First-principles data

formula	space group	case	theory	remark	result
vertical PtSe₂/BiClTe heterostructure of monolayers	-	-	r²SCAN+rVV10 with HSE06 band edges	-	conduction band discontinuity ΔE_c (positive if higher in the top layer) 0.478 eV
Au₂SeCl₂	P1̄, triclinic	-	r²SCAN+rVV10 shifted to the HSE06 gap	-	n at 589 nm 2.73
MgRh₂IrO₆	R3, rhombohedral	-	r²SCAN	-	computed SOC-corrected band gap 0.46 eV
MnNi₂	C2/m, monoclinic	-	r²SCAN+SOC	-	magneto-crystalline anisotropy energy density K_MCA 0.28 MJ/m³; magneto-crystalline anisotropy energy E_MCA 0.020 meV per magnetic atom; magnetocrystalline anisotropy field μ₀H_A 0.41 T; dimensionless magnetic hardness (κ) 0.35; theoretical limit of the magnetic energy product (BH)_max 418 kJ/m³
TiAuIn	P6₃/mmc, hexagonal	-	r²SCAN	-	V_zz at the Au nucleus 18.2 ×10²¹ V/m²; asymmetry parameter of the electric field gradient at Au 0.13
Sr₃Ag₂Au	Cmmm, orthorhombic	-	r²SCAN	-	V_zz at the Au nucleus -2.92 ×10²¹ V/m²; asymmetry parameter of the electric field gradient at Au 0.91; Au quadrupolar coupling constant C_Q (absolute value) 38.7 MHz; highest NQR transition frequency for Au 21.9 MHz
Sr₂IrP	P2₁/m, monoclinic	-	r²SCAN+rVV10	-	V_zz at the Ir nucleus -53.0 ×10²¹ V/m²; asymmetry parameter of the electric field gradient at Ir 0.10; Ir quadrupolar coupling constant C_Q (absolute value) 1047 MHz; highest NQR transition frequency for Ir 524 MHz
Zn₃BeO₄	Pmn2₁, orthorhombic	vacancy on the zinc sublattice, site 2a at 0 0.15 0	HSE06	-	transition level ε(2+/0) measured from the VBM 0.66 eV; transition level ε(2+/0) measured down from the CBM 2.82 eV
TaNiTe₅	Cmcm, orthorhombic	hole transport	HSE06+SOC	-	thermoelectric power at 600 K and a carrier density of 1e+18 cm⁻³ -3 uV/K; thermoelectric power at 600 K and a carrier density of 1e+19 cm⁻³ -3 uV/K; thermoelectric power at 600 K and a carrier density of 1e+20 cm⁻³ -3 uV/K
double perovskite Ca₂ScSbO₆	-	magnesium-on-scandium substitution, in the growth that favours it most	r²SCAN with HSE06 band edges	-	defect formation energy at mid-gap -0.60 eV
TiIrAu	Cmcm, orthorhombic	193Ir Mössbauer spectrum	r²SCAN	-	quadrupolar splitting for Ir -1.75 mm/s; V_zz at the Ir nucleus -10.9 ×10²¹ V/m²; asymmetry parameter of the electric field gradient at Ir 0.52
CaBi2HfO6	R3	-	r²SCAN	-	root-mean-square displacement of Ca along one axis at 298 K 0.086 Å; root-mean-square displacement of Bi along one axis at 298 K 0.091 Å; root-mean-square displacement of Hf along one axis at 298 K 0.075 Å; root-mean-square displacement of O along one axis at 298 K 0.099 Å
Ba₂SnS₃F₂	Pnma, orthorhombic	hole transport	HSE06+SOC	-	peak thermoelectric power factor per relaxation time at 300 K 9.4 ×10¹⁰ W/(m K² s); peak thermoelectric power factor per relaxation time at 600 K 19 ×10¹⁰ W/(m K² s); peak thermoelectric power factor per relaxation time at 900 K 25 ×10¹⁰ W/(m K² s)
La₄RuSb	P2₁/m, monoclinic	-	r²SCAN	-	V_zz at the Ru nucleus 9.85 ×10²¹ V/m²; asymmetry parameter of the electric field gradient at Ru 0.07; Ru quadrupolar coupling constant C_Q (absolute value) 110 MHz; highest NQR transition frequency for Ru 32.8 MHz; V_zz at the Sb nucleus -4.97 ×10²¹ V/m²; asymmetry parameter of the electric field gradient at Sb 0.29
Ba2La3Ti2Nb2O15	P-3c1	-	HSE06	-	computed bandgap 0.6 eV
Te₂SO₇	Pmn2₁, orthorhombic	-	r²SCAN+rVV10	-	upper-bound estimate of the polarization reversal barrier E_b 155 meV/atom; potential-well depth of the polar phase (upper limit) 155 meV/atom
Sc₅Pt₂Ga₅	C2/m, monoclinic	-	r²SCAN	-	V_zz at the Pt nucleus 27.7 ×10²¹ V/m²; asymmetry parameter of the electric field gradient at Pt 0.36
RuIr	P-6m2	-	r²SCAN	-	V_zz at the Ir nucleus -1.25 ×10²¹ V/m²; asymmetry parameter of the electric field gradient at Ir 0.00; Ir quadrupolar coupling constant C_Q (absolute value) 24.7 MHz; highest NQR transition frequency for Ir 12.3 MHz
diamond (C)	-	arsenic–arsenic complex (As_C–As_C)	r²SCAN	As_C–As_C(0) is lower with its parts further apart; As_C–As_C(-2) is lower with its parts further apart	transition level ε(0/2-) measured from the VBM 3.97 eV
HfRuRhSn	I4̄m2, tetragonal	-	r²SCAN	-	per-atom electron population of the occupied Sn(5s) states 1.2; occupied Sn 5s band center relative to the Fermi level -8.98 eV; per-atom electron population of the occupied Sn(5p) states 2.7; occupied Sn 5p band center relative to the Fermi level -4.35 eV
Cu3Mg(OH)6Cl2	P-3m1	at 300 K	r²SCAN+rVV10	-	heat-capacity-weighted anharmonic linewidth-to-frequency ratio in percent 1.6
Ba₈SrIn₄N	I4/m, tetragonal	-	r²SCAN	-	In quadrupolar coupling constant C_Q (absolute value) 55.5 MHz; highest NQR transition frequency for In 9.25 MHz; V_zz at the N nucleus 3.19 ×10²¹ V/m²; asymmetry parameter of the electric field gradient at N 0.00; N quadrupolar coupling constant C_Q (absolute value) 1.58 MHz; highest NQR transition frequency for N 1.18 MHz
V₃Co₂Pt₂	Cmmm, orthorhombic	-	r²SCAN	-	convex hull distance ΔE_hull 123 meV/atom; E_coh 5.28 eV per atom; DOS at the Fermi level 0.76 per eV per atom; Sommerfeld parameter γ from the bare DOS at E_F 12.60 mJ/(mol K²); density 11.83 g/cm3; formation energy per atom including spin-orbit coupling -0.307 eV per atom
Sn(100) on LaScO3(010) (orthorhombic perovskite structure)	-	-	r²SCAN+rVV10 with HSE06 band edges	-	n-type Schottky barrier height 2.29 eV
BaV₈O₂₁	P1̄, triclinic	carbon-on-oxygen substitution, site 2i at 0.32 0.69 0.74, in the growth that favours it most	r²SCAN with HSE06 band edges	further charges may be stable	defect formation energy of the +4 charge state for E_F at the valence band edge -3.48 eV
TaON	C2/m	O on N's site, site 4i at 0.05 0 0.86, in the growth that favours it most	r²SCAN with HSE06 band edges	further charges may be stable	defect formation energy at mid-gap -1.02 eV
Ti₆MnGe₂	P6̄2m, hexagonal	-	r²SCAN+SOC	-	magneto-crystalline anisotropy energy density K_MCA -0.029 MJ/m³; magneto-crystalline anisotropy energy E_MCA -0.026 meV per magnetic atom
amorphous Ga₂₁Se₇₉	-	-	r²SCAN with HSE06's shift	-	computed Tauc gap energy E_T 1.389 eV
Y₃CuO₆	P1̄, triclinic	copper antisite on the yttrium site, site 2i at 0.39 0.47 0.73, in equilibrium with the phases into which the crystal would decompose	r²SCAN with HSE06 band edges	further charges may be stable	defect formation energy of the 0 charge state for E_F at the valence band edge 0.70 eV
cubic spinel ZnIn₂O₄	-	interstitial indium, in the growth that favours it most	r²SCAN with HSE06 band edges	further charges may be stable	defect formation energy of the +1 charge state for E_F at the valence band edge -1.16 eV
Hf₂Mn₂Al	P4/mbm, tetragonal	-	r²SCAN+SOC	-	magneto-crystalline anisotropy energy density K_MCA 2.17 MJ/m³; magneto-crystalline anisotropy energy E_MCA 0.59 meV per magnetic atom; magnetocrystalline anisotropy field μ₀H_A 7.8 T; dimensionless magnetic hardness (κ) 2.35; theoretical limit of the magnetic energy product (BH)_max 99 kJ/m³
SmMgTl	P6̄2m, hexagonal	-	r²SCAN	-	E_form -0.5 eV per atom